Calculated properties

r²SCAN gives Lu2N in R-3m (on the lattice of Sc2N) a resistivity times mean free path, ρλ (in the basal plane) of 9.875 10⁻¹⁶ Ω m² and a resistivity times mean free path, ρλ (along c) of 29.32 10⁻¹⁶ Ω m².